Calculated properties

| Crystal | Symmetry | System | Functional | Remark | Result |
|---|---|---|---|---|---|
| tetragonal Mg2Ir2Si | No. 127 | (100) slab, film thickness 12.2 Å | r²SCAN+SOC | - | calculated band gap E_g 0.00 eV |
| trigonal NaLiNiO2 | No. 156 | - | DFT (r2SCAN) | - | mean atomic volume 10.4 A^3/atom |
| triclinic LiPVO4F | No. 2 | - | HISS | doubtful | calculated largest spacing between adjacent energy levels near the Fermi level 4.604 eV |
| Tl2InTiCl6 | R-3 | S substituting for Cl, 1 in 18 | DFT (r2SCAN) | - | cell length a 7.838 Å; cell parameter along the c axis 16.42 Å; d_avg (doped site to nearest atom) 2.180 Å; change in cell volume per atom -0.310 % |
| ScPdAuAg | I-4m2 | neutral Ag vacancy, 32-atom cell, from the pure elements | DFT (r2SCAN) | - | E_form 0.90 eV |
| monoclinic MgPbS2 | No. 12 | (100) slab, film thickness 22.5 Å | DFT (PBEsol) | - | ionization energy 4.39 eV |
| rhombohedral Mg4NiAu2 | No. 166 | - | TASK | - | density of states N(E) averaged over approximately E_F ± 0.4 eV 0.322 states/eV per atom |
| tetragonal Sn4GeTe5 | No. 79 | - | DFT (r2SCAN) | - | cell length a 9.956 Å; cell parameter along the c axis 6.412 Å |
| rhombohedral Co5Pd2Ni | No. 160 | - | PBEsol+DMFT | - | maximum PM-phase persistent d-shell moment 1.171 Bohr magnetons; highest instantaneous on-site magnetic moment of the d electrons 1.751 Bohr magnetons |
| cubic MoNi5 | No. 216 | Ti_{Mo} defect, on 1 of 4 sublattice sites | DFT (PBEsol) | - | substitution energy -1.73 eV |
| tetragonal FeRh5Ga4 | No. 123 | (101) slab, film thickness 11.7 Å | hybrid DFT (HSE06) | - | magnetic moment per atom 0.41 Bohr magnetons per atom |
| Ni3Ge | I4/mmm | (100) surface, 9.0 Å film | DFT (r2SCAN) | - | mean distance to the closest neighbouring atom 2.409 Å; film thickness (nucleus to nucleus) 7.267 Å; shortest interatomic distance 2.380 Å |
| tetragonal La2Y2Ge2O | No. 139 | - | MACE-MPA-0 (machine-learned potential) | - | mean atomic volume 24.5 A^3/atom |
| tetragonal Nb2CrCo | No. 123 | - | PET-OMat-S (machine-learned potential) | - | elastic modulus C44 46.07 GPa; polycrystalline Poisson's ratio ν (Hill average) 0.362; longitudinal sound speed in the polycrystalline material 5.612 km s⁻¹; polycrystalline transverse sound velocity 2.607 km s⁻¹; Debye temperature from elastic constants 357.1 K |
| tetragonal Mg2TiO4 | No. 91 | Bi_{Ti} defect, on 1 of 4 sublattice sites | SevenNet-0+D3(BJ) (machine-learned potential) | - | substitution energy 7.05 eV |
| B2 CoGa | Pm-3m | Ir substituting for Co, 1 in 16 | OFR2 | doubtful | density of states N(E) averaged over approximately E_F ± 0.4 eV 0.452 states/eV per atom; spin polarization P close to the Fermi level 19.03 %; total spin moment per cell 2.49 Bohr magnetons; maximum local spin moment 0.703 Bohr magnetons |
| trigonal LaCuCdAs2 | No. 156 | Va_{As}^0 defect (4-fold site), 45-site supercell, all Δμ = 0 relative to the elemental phases | DFT (r2SCAN) | doubtful | E_form 2.75 eV |
| rhombohedral Zr4NbC2N3 | No. 160 | Sn_{Zr} defect (site 2 of 4), 6.25% Sn-doped | r²SCAN+SOC | doubtful: the cells may differ in a second way, such as a distortion that only some of them made, so their differences needn't come from the stated change | density of states N(E) averaged over approximately E_F ± 0.4 eV 0.251 states/eV per atom |
| monoclinic Al5P2As3 | No. 5 | (100) slab, film thickness 17.7 Å | DFT (r2SCAN) | - | EA 4.51 eV |
| orthorhombic CaAgGe2 | No. 62 | Hf_{Ca} defect, on 1 of 8 sublattice sites | DFT (r2SCAN) | - | density of states N(E) averaged over approximately E_F ± 0.4 eV 0.232 states/eV per atom |
| monoclinic InSb2Te2Se2 | No. 10 | - | rev-vdW-DF2 | - | mean atomic volume 29.2 A^3/atom |
| SrCaSb2O2Se3 | Cm | - | SCAN | doubtful | conduction-band effective mass 0.34 mₑ |
| orthorhombic In3GaAs4 | No. 38 | B_{Ga} defect, on 1 of 4 sublattice sites | r²SCAN+D3(BJ)-ATM | - | substitution energy 2.13 eV |
| tetragonal Mg2ZnO3 | No. 129 | (001) slab, film thickness 12.7 Å | hybrid DFT (HSE06) | - | EA 2.60 eV |
| tetragonal Sr2Rh3CuGa4 | No. 115 | Ga_{Rh}^0 defect (5-fold site), calculated in a cell of 30 atoms | vdW-DF3-opt1 | - | density of states N(E) averaged over approximately E_F ± 0.4 eV 0.529 states/eV per atom |
| HfZr3Re8 | P3m1 | - | AM05 | doubtful: it includes the strain energy of another functional's geometry | alloy formation enthalpy from the P63/mmc parent compounds HfRe2 and ZrRe2 0.077 meV atom⁻¹ |
| tetragonal BaMgAg | No. 139 | (100) slab, film thickness 7.1 Å | PBEsol+D3(BJ) | doubtful: it includes the strain energy of another functional's geometry | surface formation energy 0.79 J m-2 |
| monoclinic MgIn2 | No. 8 | (010) slab, film thickness 6.7 Å | DFT (r2SCAN) | - | mean distance to the closest neighbouring atom 3.008 Å; film thickness (nucleus to nucleus) 6.058 Å; shortest interatomic distance 2.940 Å |
| orthorhombic MnCr2TaO8 | No. 65 | (100) slab, film thickness 9.5 Å | DFT (LDA) | not the ground state | magnetic moment per atom 0.66 Bohr magnetons per atom |
| trigonal Ba3ScBi2O9 | No. 164 | Va_{Ba}^0 defect (site 2 of 2), 30-site supercell, all Δμ = 0 relative to the elemental phases | DFT (PBEsol) | - | E_form 7.28 eV |
| orthorhombic Ca2Pb | No. 62 | (100) slab, film thickness 18.4 Å | DFT (PBEsol) | - | surface formation energy 0.67 J m-2 |
| orthorhombic In3Ga2ScN6 | No. 25 | - | DFT (PBEsol) | - | alloy formation enthalpy from the Pmm2 parent compounds Ga5ScN6 and In5ScN6 19.44 meV atom⁻¹; hole eff. mass (directional harmonic avg.) 0.291 mₑ |